First-principles data

tetragonal S4 Sn1 Y5(001) surface [I4/m, No. 87] (11.2 Å thick film) was studied in DFT (r2SCAN), where its electron work function equals 2.90 eV.